DFT results

According to r2SCAN meta-GGA, IrPt<sub>2</sub>Zn<sub>5</sub> [I4/mmm, tetragonal] has an average Bader volume of Ir of 19.7 Å³, an average Bader volume of Pt of 18.7 Å³ and an average Bader volume of Zn of 10.9 Å³.
At the r2SCAN meta-GGA level, La<sub>2</sub>ZnAl [Fm-3m, cubic] shows a DOS at E<sub>F</sub> of 0.97 per eV per atom.
According to r2SCAN meta-GGA, Cu<sub>3</sub>TiTe<sub>2</sub>Se<sub>2</sub> [Cmm2, orthorhombic] has a titanium electric field gradient (V<sub>zz</sub>) of 0.24 ×10²¹ V/m², a quadrupole asymmetry parameter for titanium of 0.79, a magnitude of the Ti quadrupole coupling constant of 1.45 MHz, a max. NQR freq. (Ti) of 0.290 MHz, a tellurium electric field gradient (V<sub>zz</sub>) of 22.8 ×10²¹ V/m² and a quadrupole asymmetry parameter for tellurium of 0.96.
At the r2SCAN+rVV10 level, Tl<sub>2</sub>MgSnCl<sub>6</sub> [P2<sub>1</sub>/c, monoclinic] shows a calculated direct band gap with SOC of 3.49 eV.
According to r2SCAN+U, La<sub>3</sub>FeO<sub>6</sub> [Cmc2<sub>1</sub>, orthorhombic] has a Fe atomic magnetic moment μ(Fe) of 3.74 μ_B.
At the r2SCAN meta-GGA level, LaYMg<sub>2</sub>Au<sub>4</sub> [R-3m, rhombohedral] shows a plasma frequency of 4.97 eV, a root mean square (RMS) electron velocity on the Fermi surface of 5.88 ×10⁵ m/s, a ρ<sub>0λ</sub> product of 13.3 ×10⁻¹⁶ Ω m², a plasma frequency along the direction where it is lowest of 3.88 eV, a maximum Drude plasma frequency of 5.44 eV and a best-axis ρλ of 11.4 ×10⁻¹⁶ Ω m².
At the r2SCAN+rVV10 level, AgAlSiSe4 [I-4] shows a mean net atomic charge of Ag from Bader analysis of 0.34 e, a mean net atomic charge of Al from Bader analysis of 2.21 e, a mean net atomic charge of Si from Bader analysis of 2.20 e and a mean net atomic charge of Se from Bader analysis of -1.19 e.
At the r2SCAN+rVV10 level, La<sub>3</sub>OsCl<sub>3</sub> [P2<sub>1</sub>/m, monoclinic] shows a ΔE<sub>f</sub> of -1.76 eV atom⁻¹.
At the r2SCAN meta-GGA level, Sc<sub>2</sub>Zn<sub>5</sub>Al [Amm2, orthorhombic] (remark: metallic, and in good metals electrons carry most of the heat) shows an electronic heat conductivity λ<sub>e</sub> at 300 K by the Wiedemann–Franz–Lorenz law of 34 W/(m·K), a Pugh's ductility index (B/G) of 3.19, a longitudinal speed of sound of 4.66 km s⁻¹, a shear sound velocity of 2.19 km s⁻¹, an average elastic wave velocity v<sub>m</sub> of 2.46 km s⁻¹, a θ<sub>Debye</sub> of 290 K and a minimum lattice thermal conductivity κ<sub>min</sub> of 0.78 W/(m·K).
According to r2SCAN+rVV10 shifted to the HSE06 gap, C<sub>4</sub>H<sub>16</sub>CaCl<sub>2</sub>N<sub>8</sub>O<sub>4</sub> [P2<sub>1</sub>/c, monoclinic] has a threshold energy for direct absorption of 1 per micrometer of 7.05 eV, a calculated energy difference ΔE (absorption onset minus band gap) of 0.17 eV, a threshold energy for direct absorption of 10 per micrometer of 7.20 eV, a 589 nm absorption coefficient due to k-conserving transitions of 0.00 per μm and an ideal solar cell efficiency for a 0.5 μm thick absorber with direct absorption only of 0.0 %.
According to r2SCAN + spin-orbit coupling, RbI<sub>3</sub> [Pnma, orthorhombic] has a VB spin splitting of 0.00 meV, a valence-band spin-splitting coefficient α of 0.00 eV Å, a spin splitting of the conduction band of 0.00 meV and a SOC-induced spin-splitting parameter α (conduction band) of 0.00 eV Å.
According to r2SCAN meta-GGA, MgNb<sub>4</sub>Pt<sub>5</sub> [P4/mmm, tetragonal] has a R(450 nm) of 54 %, a R(550 nm) of 62 %, a R(633 nm) of 65 % and a R(650 nm) of 66 %.